Computed values

Cs2TaBr2Cl2I2 (Fmmm); r²SCAN+SOC; Cs2TaCl4I2–Cs2TaBr4I2 mixing energy (I4/mmm endmembers as reference) -1.278 meV/atom